AgInS2(10-10) surface (P63mc) by r2SCAN -> γ_surf 0.31 J m-2
Al2VO4(011) surface (Imma) by r2SCAN (remark: may be polar) -> γ_surf 1.80 J m-2